crystal  system  theory  remark  ¹¹⁵In nuclear quadrupole coupling constant (C_Q) [MHz]  asymmetry ηQ of the quadrupole coupling tensor
amorphous InZnO_x (In/Zn = 5/1)  In atom (bonded to 6 O; 3.29 Å from the defect) at interstitial H (charge -1; as H on metal; nearest metals Zn at 1.8 Å, In at 2.0 Å, In at 3.3 Å, In at 3.3 Å and In at 3.4 Å)  r2SCAN meta-GGA  such values missed their lab check, which had only other elements; a learned potential made the glass; usually not the lowest form at this charge  175  0.51